- NiSeCl (space group Pmmn, #59): r²SCAN+rVV10 C44 18.4 GPa, C55 14.8 GPa, C66 32.3 GPa